Simulation summary

We ran HSE06 on r²SCAN geometries on an In atom (bonded to 5 O; 3.30 Å from the defect) at interstitial H (charge -1; as H on metal; nearest metals Ga at 1.5 Å and In at 3.3 Å) in a-InGaZnO<sub>4</sub> at a low density of 4.75 g/cm³ (remark: such values missed their lab check, which had only other elements; a learned potential made the glass; usually not the lowest form at this charge) and found that its ¹¹⁵In quadrupolar coupling constant C_Q is -194 MHz.
We ran DFT-r2SCAN on an In atom (with a share of the trapped electrons; neighbours O at 2.03, 2.10 and 2.16 Å; nearest metal Zn at 2.67 Å; 1.83 Å from the defect) at an O vacancy (charge 0; the missing O was bonded to 3 In and 1 Zn; nearest metals Zn at 1.7 Å, In at 1.8 Å, In at 2.2 Å, In at 2.6 Å and Zn at 3.5 Å) in amorphous In-Ga-Zn oxide (In:Ga:Zn = 2:1:1) (remark: such values missed their lab check, which had only other elements; a learned potential made the glass) and found that its ¹¹⁵In quadrupolar coupling constant C_Q is -220 MHz and its EFG tensor asymmetry is 0.43.